Simulation summary

According to r2SCAN, Ba2Sc2O5 [P4/mmm] has a ΔH_f of -3.39 eV/atom. According to HSE06, Ca2MoO5 [C2, #5] has a ΔH_f of -2.61 eV/atom. At the r2SCAN level, GaAl2P3 [Cc, #9] shows a ΔH_f of -0.67 eV/atom. According to r2SCAN, La2C2N [I41/amd] has a ΔH_f of -0.73 eV/atom.